First-principles data

At the DFT (PBEsol) level, MgLi2SiTe4 (space group I-42m) shows a G_VRH of 9.76 GPa, a Hill-averaged Young's modulus of 26.31 GPa, an elastic stiffness constant C11 of 41.50 GPa, an elastic stiffness constant C12 of 28.70 GPa and an elastic stiffness constant C13 of 22.66 GPa.
According to WC, Fe2PtNiN (space group P4/mmm) (at 10 GPa) has a net magnetization of 1.24 μB/atom.
According to DFT (r2SCAN), Ag4In3 (space group I4mm) has a density ρ of 9.038 g/cm³, an average distance from each atom to its closest neighbor of 2.939 Å, an a of 3.187 Å, a cell length c of 28.07 Å and a ⟨d⟩ from the In site to its 12 NNs of 3.162 Å.
According to rVV10, TiVS3Se (space group Pm) has a bulk modulus B of 41 GPa.
According to DFT (PBEsol), NaGaBi (space group C2/m) (remark: doubtful) has an a of 10.62 Å and a cell length c of 7.221 Å.
At the DFT (PBEsol) level, BaCu2O3 (space group Cmmm) (biaxial ε∥ = +1%, (001) plane) shows a density of states within about 0.2 eV of the Fermi energy of 0.310 states/eV per atom, an E_strain of 2.551 meV per atom and an average in-plane stress (tensile positive) of 3.128 GPa.
At the r2SCAN+D3(BJ) level, InGa5Te3Se3 (space group Cm) (-0.5% biaxial strain in the (001) plane) shows an a of 17.06 Å, a lattice parameter b of 3.949 Å, a cell length c of 10.41 Å, a density ρ of 5.287 g/cm³, an average distance from each atom to its closest neighbor of 2.511 Å and a shortest Te–neighbor distance in the first coordination shell of 2.633 Å.
At the DFT (PBEsol) level, rosiaite-type strontium metaantimonate shows an ε(0) of 9.2.
According to DFT (PBEsol), W2MnRu3 (space group P4/mmm) (remark: not the ground state) has a V/N of 13.7 Å³ per atom.
At the r2SCAN+D3(BJ) level, Ga2O3 (space group Pnma) (+2.25% uniaxial strain along [100], other dimensions held) shows a hole conductivity effective mass (directional harmonic mean) of 3.579 m₀, an E_strain of 4.859 meV per atom and a σ_uniaxial (tensile > 0) of 6.546 GPa.
According to DFT (PBEsol), TaPt2Cu (space group P4/mmm) has a theoretical Eg of 0.00 eV.
At the DFT (r2SCAN) level, Mo5Ge3 (space group I4/mcm) ([001] axis strained uniaxially by +1.5%) shows an average strain perpendicular to the loading direction of -0.360 %.
In experiments on Xe (solid, Fm-3m), the band gap is 9.33 eV. According to DD-PBE0, xenon (space group Fm-3m) has a theoretical lowest direct bandgap of 10.12 eV.
At the DFT (PBEsol) level, Sc3Au2Al4 (space group C2/m) shows a density of states within about 0.2 eV of the Fermi energy of 0.690 states/eV per atom.
According to DFT (PBEsol), Pb3Hg2SSe4 (space group R3m) (remark: doubtful: the gap is so narrow that the bands may be crossed or inverted) has a theoretical lowest direct bandgap of 0.503 eV.
At the r2SCAN+SOC level, Sc4AuCu2Zn (space group R-3m) shows a V/N of 18.0 Å³ per atom.